Simulation summary

compound & symmetry & theory & result \\
\hline
ordered CaAg2Ga1.5Al0.5 & #115 & DFT (r2SCAN) & enthalpy of formation -0.28 eV per atom \\
Ru2ZrSn & P4/mmm & DFT (r2SCAN) & closest Ru–Sn contact distance 2.79 Å; closest Ru–Zr contact distance 2.79 Å \\
MnCa4F10 & #166 & r2SCAN+U & electron effective mass m* 0.78 m_e \\
AlV12Ge3 & #47 & DFT (r2SCAN) & electron occupation of the 3d subshell per vanadium atom 4.0; centre of gravity of the occupied V 3d states with respect to the Fermi energy -1.50 eV; electron occupation of the 3p subshell per aluminum atom 2.6; centre of gravity of the occupied Al 3p states with respect to the Fermi energy -2.60 eV; electron occupation of the 4s subshell per germanium atom 1.3; centre of gravity of the occupied Ge 4s states with respect to the Fermi energy -9.63 eV \\
Ca4MgIn & C2/m & DFT (r2SCAN) & average volume per atom 34.0 Å3/atom \\
CaAgZnGe2 & I-4m2 & DFT (r2SCAN) & reflectivity (450 nm) 51 %; reflectivity (550 nm) 44 %; reflectivity (633 nm) 43 %; reflectivity (650 nm) 43 % \\
SnAuCa & #44 & DFT (r2SCAN) & avg. Bader charge (Ca) 1.41 e; avg. Bader charge (Au) -1.16 e; avg. Bader charge (Sn) -0.25 e \\
AlGa2 & #65 & DFT (r2SCAN) & density of states at the Fermi level 0.36 per eV per atom \\
Ni6GaSe2 & I4mm & DFT (r2SCAN) & single-crystal elastic constant C11 202 GPa; single-crystal elastic constant C12 89.3 GPa; single-crystal elastic constant C13 101 GPa; single-crystal elastic constant C33 205 GPa; single-crystal elastic constant C44 65.3 GPa; single-crystal elastic constant C66 72.4 GPa \\
MoVCrO6 & #102 & r2SCAN+U & avg. Bader charge (Cr) 1.94 e; avg. Bader charge (V) 2.24 e; avg. Bader charge (Mo) 2.69 e; avg. Bader charge (O) -1.15 e \\
ZrAg3Y3Te8 & #166 & hybrid DFT (HSE06) & calculated band gap Eg 0.97 eV \\
Ba3Cu2P4 & C2/m & DFT (r2SCAN) & electron occupation of the 5p subshell per barium atom 6.0; centre of gravity of the occupied Ba 5p states with respect to the Fermi energy -14.10 eV; electron occupation of the 3d subshell per copper atom 9.7; centre of gravity of the occupied Cu 3d states with respect to the Fermi energy -3.80 eV; electron occupation of the 3p subshell per phosphorus atom 4.2; centre of gravity of the occupied P 3p states with respect to the Fermi energy -3.79 eV \\
Al5CoCr & #123 & DFT (r2SCAN) & site-projected magnetic moment of Cr 3.16 Bohr magnetons; site-projected magnetic moment of Co 0.36 Bohr magnetons \\
AlCuIrSc & #216 & DFT (r2SCAN) & closest Ir–Al contact distance 2.69 Å; closest Sc–Cu contact distance 2.69 Å \\
elpasolite N2H8NaCrF6 & - & r2SCAN+U & VBM offset between the two spin channels 2.23 eV; opposite-spin conduction band edge above the CBM 0.81 eV \\
Sr2Ag3Al4Si & P-4m2 & DFT (r2SCAN) & electron occupation of the 4d subshell per silver atom 9.8; centre of gravity of the occupied Ag 4d states with respect to the Fermi energy -5.56 eV; electron occupation of the 3p subshell per aluminum atom 2.5; centre of gravity of the occupied Al 3p states with respect to the Fermi energy -2.66 eV; electron occupation of the 3p subshell per silicon atom 3.1; centre of gravity of the occupied Si 3p states with respect to the Fermi energy -3.42 eV \\
Cu2Pd3Ti4 & #12 & DFT (r2SCAN) & unscreened plasma frequency 2.62 eV; root-mean-square Fermi velocity 2.46 ×10⁵ m/s; product of resistivity and mean free path 19.4 ×10⁻¹⁶ Ω m²; plasma frequency along the direction where it is lowest 2.40 eV; ħω_p (max) 2.80 eV; ρλ along the most favorable axis 18.8 ×10⁻¹⁶ Ω m² \\
Sn3AgK2S8 & #160 & r2SCAN+rVV10 & EFG Vzz (Ag) -0.79 ×10²¹ V/m²; ηQ(Ag) 0.00; EFG Vzz (Sn) 4.99 ×10²¹ V/m²; ηQ(Sn) 0.07 \\
Cs3CdCl5 & I4/mcm & r2SCAN+rVV10 & single-crystal elastic constant C11 23.6 GPa; single-crystal elastic constant C12 9.1 GPa; single-crystal elastic constant C13 13.0 GPa; single-crystal elastic constant C33 24.2 GPa; single-crystal elastic constant C44 11.8 GPa; single-crystal elastic constant C66 9.2 GPa \\
Zr2FeCoIr2Al2 & P-4m2 & DFT (r2SCAN) & slope of ln(magnetic moment) vs. ln(volume) 1.14; bulk modulus 197 GPa \\
K3Mg2USe6 & C2/m & r2SCAN+rVV10 & absolute value of the spin moment μS at the U site (SOC included) 1.22 Bohr magnetons \\
TaVIr2 & P4/mmm & DFT (r2SCAN) & abs(CQ) for V 1.27 MHz; V NQR frequency ν_NQR (highest line) 0.272 MHz \\
BiSnAu2Ba & #119 & r2SCAN+rVV10 & avg. Bader vol. (Ba) 27.6 Å³; avg. Bader vol. (Au) 27.7 Å³; avg. Bader vol. (Sn) 25.6 Å³; avg. Bader vol. (Bi) 28.1 Å³ \\
SnSrF6 & #148 & DFT (r2SCAN) & calculated smallest direct band-gap energy Eg,dir 6.19 eV; calculated energy gap including spin-orbit interaction 6.17 eV \\